With r2SCAN meta-GGA, we obtain for tetragonal Al8NiY2 (P4/mmm, No. 123) a D_calc of 3.82 g/cm³, a signed distance to the hull of all other phases (positive above) of 34 meV/atom, an E_coh of 4.25 eV per atom and an electronic DOS g(E_F) of 0.26 per eV per atom.
Calculations on B9C3N8 (C2/m) with r2SCAN meta-GGA yield a D_calc of 2.15 g/cm³, a signed distance to the hull of all other phases (positive above) of 52 meV/atom and an E_coh of 6.90 eV per atom.
Calculations on Cu2MoTe4 (I-43m) with r2SCAN meta-GGA yield a D_calc of 4.59 g/cm³, a signed distance to the hull of all other phases (positive above) of 70 meV/atom and an E_coh of 3.33 eV per atom.
Calculations on monoclinic V2SrF12 (P21, No. 4) with r2SCAN+U+rVV10 yield a D_calc of 3.35 g/cm³ and a signed distance to the hull of all other phases (positive above) of 28 meV/atom.
With r2SCAN meta-GGA, we obtain for orthorhombic platinum digermanide (Cmce, No. 64) a D_calc of 10.78 g/cm³, a signed distance to the hull of all other phases (positive above) of 103 meV/atom, an E_coh of 4.71 eV per atom and an electronic DOS g(E_F) of 0.30 per eV per atom.
Calculations on orthorhombic ScGe5 (Cmcm, No. 63) (non-spin-polarized) with r2SCAN meta-GGA yield a D_calc of 6.00 g/cm³, an E_coh of 4.01 eV per atom and an electronic DOS g(E_F) of 0.385 per eV per atom.
With r2SCAN meta-GGA, we obtain for tetragonal Sc3Y2LiSi2Te (I4/mmm, No. 139) a D_calc of 4.03 g/cm³, an E_coh of 4.53 eV per atom and an electronic DOS g(E_F) of 0.492 per eV per atom.
With r2SCAN+rVV10, we obtain for tetragonal CuSrN (P4/mmm, No. 123) a D_calc of 5.24 g/cm³, a signed distance to the hull of all other phases (positive above) of 89 meV/atom, an E_coh of 4.11 eV per atom and an electronic DOS g(E_F) of 0.23 per eV per atom.
With r2SCAN+rVV10, we obtain for hexagonal MoW3Ta3LaS14 (P-6, No. 174) a D_calc of 6.51 g/cm³ and an E_coh of 5.89 eV per atom.
Calculations on ZnIn2GeN4 (I-4) with r2SCAN meta-GGA yield a D_calc of 6.60 g/cm³, a signed distance to the hull of all other phases (positive above) of 35 meV/atom and an E_coh of 3.85 eV per atom.
Calculations on trigonal Ca2BaTe3 (P-3m1, No. 164) with r2SCAN+rVV10 yield a D_calc of 4.68 g/cm³, a signed distance to the hull of all other phases (positive above) of 27 meV/atom and an E_coh of 4.32 eV per atom.
With r2SCAN meta-GGA, we obtain for hexagonal InIrLa (P-62m, No. 189) a D_calc of 10.61 g/cm³, a signed distance to the hull of all other phases (positive above) of -16 meV/atom, an E_coh of 5.26 eV per atom and an electronic DOS g(E_F) of 0.85 per eV per atom.
With r2SCAN meta-GGA, we obtain for orthorhombic Cd3HgO4 (Cmmm, No. 65) a D_calc of 9.23 g/cm³, a signed distance to the hull of all other phases (positive above) of 57 meV/atom and an E_coh of 2.88 eV per atom.
With r2SCAN meta-GGA, we obtain for cubic Os7Sc4Ge6 (Im-3m, No. 229) a D_calc of 12.03 g/cm³, a signed distance to the hull of all other phases (positive above) of 29 meV/atom, an E_coh of 6.14 eV per atom and an electronic DOS g(E_F) of 0.87 per eV per atom.
Calculations on hexagonal AlBeLa3O7 (P63, No. 173) with r2SCAN+U yield a D_calc of 5.91 g/cm³ and a signed distance to the hull of all other phases (positive above) of 86 meV/atom.
With r2SCAN+rVV10, we obtain for TlRhO2(OH)2 (P21) a D_calc of 8.09 g/cm³, a signed distance to the hull of all other phases (positive above) of 17 meV/atom and an E_coh of 4.01 eV per atom.